DFT results

Formula; Space group; Theory; Result
As₂NiRb₂; Pnma; hybrid DFT (HSE06); calculated VBM–CBM gap 1.69 eV
CrLiSe₂; P3̄m1; r2SCAN+rVV10; "D_calc 4.95 g cm⁻³; energy relative to competing phases -65 meV per atom; energy of cohesion 3.81 eV/atom"
MgCoGe2; Pnma; DFT (r2SCAN); magnetic moment per atom 0.03 μ_B/atom
BeCN₂; Cmc2₁; DFT (r2SCAN); calculated smallest direct gap 2.54 eV
baddeleyite-type scandium oxyfluoride; -; hybrid DFT (HSE06); calculated smallest direct gap 6.53 eV
Al₃BN₄; I4̄2m; DFT (r2SCAN); calculated VBM–CBM gap 3.60 eV
K₃O₄Sb; Pmn2₁; DFT (r2SCAN); "D_calc 2.87 g cm⁻³; energy relative to competing phases 31 meV per atom; energy of cohesion 3.77 eV/atom"
HgI₆Pt₂; P1̄; hybrid DFT (HSE06); calculated smallest direct gap 1.89 eV
PdI2Br; Cc; r2SCAN+rVV10; "D_calc 5.99 g cm⁻³; energy relative to competing phases 6 meV per atom; energy of cohesion 2.47 eV/atom"
Co₂FeS₆; Pnnm; DFT (PBE); "shear modulus G 78 GPa; tensile modulus 196 GPa"
Ca2La2InI5; C2/m; optB86b-vdW; magnetic moment per atom 0.00 μ_B/atom
CeGa₄Y; P6/mmm; DFT (r2SCAN); mean atomic volume 21.7 Å3/atom